Simulation summary

Q: What does PBEsol give for Pb3CdS4 in R-3m?
A: The ΔE_f is -0.54 eV per atom.